Formula  Symmetry  Method  Average volume per atom [A^3/atom]
Te2Se  R3m  PET-OMAD-S+D3(BJ) (machine-learned potential)  27.1